Simulation summary

Calculations on the ligand transfer F* + TiCl4 → Cl* + TiFCl3, which hands Cl to a top Al atom (originally bonded to 2 O and 2 F) on fluorinated α-Al2O3(0001) with 10.2 F/nm² (in-plane supercell area: 1.37 nm2) with ωB97M-V//r2SCAN+rVV10 (remark: r2SCAN+rVV10 missed its lab check on barriers; a higher saddle may lie on the way; a lower path may exist; the starting site has a lower form) yield an activation barrier relative to the adsorbed state of 0.02 eV, an E_TS − E_separated reactants of -0.83 eV, an E_a,rev (from the adsorbed products) of 0.20 eV and an overall barrier including desorption (largest rise from any state to a later one) of 0.96 eV.
Calculations on breakdown of CH2NH2 already adsorbed on molybdenum (110) into CH2* and NH2* with r2SCAN+rVV10//rev-vdW-DF2 (remark: the same calculation in rev-vdW-DF2 missed its lab check) yield a barrier height from the adsorbed reactant to the transition state of 0.85 eV.
Calculations on the etch step (*Si)2(*SiH)SiF + HF(g) → (*Si)(*SiH)SiF2 + *SiH (HF breaking the Si-Si back bond; biaxially strained by +2%) on H-terminated Si(100)-(2×1) (one H per dimer atom) (lateral cell size: 1.23 nm²) with r2SCAN+rVV10 (remark: its k-points omit Γ, so the gap may be too wide) yield a theoretical initial thin-slab band gap including surface states of 1.61 eV, a theoretical thin-slab band gap including surface states at the transition state of 1.60 eV and a theoretical gap between the highest occupied and lowest unoccupied levels of the thin slab with adsorbed products, including surface states of 1.73 eV.
Calculations on a Zn atom (with a share of the trapped electrons; neighbours O at 1.88, 2.03 and 2.26 Å; nearest metal Zn at 2.45 Å; 1.56 Å from the defect) at an O vacancy (charge 0; the missing O was bonded to 1 In and 3 Zn; nearest metals Zn at 1.5 Å, Zn at 1.6 Å, In at 2.0 Å, Zn at 3.1 Å and Ga at 3.6 Å) in a-InGaZnO (In:Ga:Zn = 2:1:2) with r²SCAN (remark: a learned potential made the glass) yield an increase in s-electron count within the atomic sphere relative to the same atom without the defect of 0.05.
Calculations on a free-standing (101) film of 10 cation layers cut from polar orthorhombic (Pca21) ZrO2 (polar axis c, bare, faces named by its polarization as cut) with r2SCAN+rVV10 (remark: not checked against measurements; the film left that phase as it relaxed, and what it became depends on the search) yield an excess normal force per unit width per face along the 5.06 Å cell edge (positive in tension) of -3.49 N/m, an excess in-plane normal force per unit width per face perpendicular to the 5.06 Å cell edge (positive in tension) of 0.99 N/m and an absolute excess shear stress per surface along the 5.06 Å lattice vector of 0.04 N/m.
Calculations on L12 ZrRh3 (cell and coordinates from the r²SCAN meta-GGA) with r2SCAN + spin-orbit coupling yield a ρ₀λ product (constant mean free path approximation) of 7.43 ×10⁻¹⁶ Ω m².
Calculations on the reaction O-[C5H13O2Si]* + Hf(NMe2)4 → O-Hf(NMe2)3* + [C5H13O2Si]NMe2 (Hf(NMe2)4 = tetrakis(dimethylamido)hafnium) at a full inhibitor layer of trimethoxy(propyl)silane (bound by Si(nPr)(OMe)3 + H* → SiC5H13O2* + CH4O; 2.8 per nm²) on OH-terminated amorphous SiO2 (4.1 OH nm⁻²) (1.45 nm² periodic slab model) with r2SCAN+rVV10 (remark: one patch of a glass that a learned potential made; the slab has a lower form) yield a Bader charge of the reacting O atom at the transition state of -1.60 e, a Bader charge of the reacting Si atom at the transition state of 3.17 e, a Bader charge of the reacting Hf atom at the transition state of 2.50 e and a Bader charge of the reacting N atom at the transition state of -1.50 e.
Calculations on the 4H polytype of SiC (P6₃mc) with aluminum substituted for 2.78% of its carbon atoms (1.3×10²¹ dopants per cm³) (ordered neutral k-site dopants, 4 Si neighbors, undoped-host lattice (r2SCAN), site sym. 3m, w/o SOC) with HSE06 on r2SCAN geometries (remark: not checked against measurements; another form is close in energy, and other methods may prefer it) yield a total magnetization per dopant atom of 1 Bohr magnetons, an atom-resolved magnetic moment M(Al) of 0.14 Bohr magnetons and a moment carried by the atoms neighbouring aluminum of 0.22 Bohr magnetons.
Calculations on polar orthorhombic Hf0.5Zr0.5O2 (space group 29) with a cation-site Ge fraction of 6.25% (epitaxially strained to the (001) plane of the polar phase at 0% biaxial strain, in its own lowest-energy orientation, single Hf15Zr15Ge2O64 SQS) with LDA (remark: not checked against measurements) yield a minimum pseudocubic lattice parameter of 4.977 Å, an intermediate pseudocubic lattice constant of 5.003 Å and a maximum pseudocubic lattice parameter of 5.214 Å.
Calculations on initially bare AlN(10-10) with 1.1 N per nm² removed and 3 Cl put in place of each (in-plane supercell area: 0.93 nm2) with HSE06//r2SCAN+rVV10 yield a valence-band maximum (VBM) of the upper half-slab on the absolute vacuum scale of -7.71 eV and a lowest unoccupied state in the upper half of the slab, referenced to the vacuum level of -3.21 eV.
With HSE06 on r2SCAN+rVV10 geometries, we obtain for a coherent, periodic multilayer of rock-salt-type MgO and CaO with layers parallel to (110) (3 and 1 cation planes in turn, stress-free, space group Pmmm) (remark: not checked against measurements) a theoretical bandgap of 5.85 eV.
Calculations on gaseous Ru(CO)(N2)⁻ (anion of: carbonyl(dinitrogen)ruthenium) with ωB97M-V//ωB97X-D3(BJ) yield a lowest-energy spin multiplicity of 2.